{"compound": "Sb16Se3", "space_group": "R-3m", "method": "r2SCAN+rVV10", "plasma energy [eV]": 1.62, "rms band velocity at the Fermi level [×10⁵ m/s]": 5.39, "ρ_0 × λ [×10⁻¹⁶ Ω m²]": 110, "lowest plasma frequency ω_p [eV]": 1.30, "highest plasma frequency ω_p in any direction [eV]": 1.76, "figure of merit ρλ along the optimal transport axis [×10⁻¹⁶ Ω m²]": 93.1}
{"compound": "SrCa5Mg4", "space_group": "P4/mmm", "method": "r2SCAN", "plasma energy [eV]": 4.43, "rms band velocity at the Fermi level [×10⁵ m/s]": 5.39, "ρ_0 × λ [×10⁻¹⁶ Ω m²]": 14.8, "lowest plasma frequency ω_p [eV]": 3.95, "highest plasma frequency ω_p in any direction [eV]": 4.65, "figure of merit ρλ along the optimal transport axis [×10⁻¹⁶ Ω m²]": 14.1}
{"compound": "Ca3Ga2Sb4", "space_group": "Pnnm", "system": "Sb-121 Mossbauer data", "method": "r2SCAN+rVV10", "mean isomer shift δ with respect to InSb [mm/s]": 0.83}
{"compound": "Y5Rh4In", "space_group": "P4/mmm", "method": "r2SCAN", "mean atoms-in-molecules (AIM) charge on Y [e]": 1.58, "mean atoms-in-molecules (AIM) charge on Rh [e]": -1.69, "mean atoms-in-molecules (AIM) charge on In [e]": -1.16}
{"compound": "Ce2H2IBr3", "space_group": "P3m1", "method": "r2SCAN+rVV10", "5d orbital population per Ce atom (occupied states)": 1.8, "4f orbital population per Ce atom (occupied states)": 1.2, "occupied Ce 4f band centre relative to the VBM [eV]": -0.35, "1s orbital population per H atom (occupied states)": 1.1, "occupied H 1s band centre relative to the VBM [eV]": -3.42, "5p orbital population per I atom (occupied states)": 5.2}
{"compound": "MnTi4N5", "space_group": "I4/mmm", "method": "r2SCAN", "relative change in magnetic moment per unit volumetric strain, (dM/M)/(dV/V)": 0.71, "bulk modulus (K) [GPa]": 268}
{"compound": "Na3Ti2VO6", "space_group": "P-1", "method": "r2SCAN+U", "3d orbital population per Ti atom (occupied states)": 2.1, "occupied Ti 3d band centre relative to the VBM [eV]": -4.50, "3d orbital population per V atom (occupied states)": 3.5, "occupied V 3d band centre relative to the VBM [eV]": -1.59, "2p orbital population per O atom (occupied states)": 5.1, "occupied O 2p band centre relative to the VBM [eV]": -4.96}
{"compound": "TiNi15Zn4", "space_group": "P4/mmm", "method": "r2SCAN", "orbital-resolved DOS at E_F for Ti 3d (eV⁻¹ per Ti atom)": 0.35, "orbital-resolved DOS at E_F for Ni 3d (eV⁻¹ per Ni atom)": 0.64, "orbital-resolved DOS at E_F for Zn 3d (eV⁻¹ per Zn atom)": 0.020}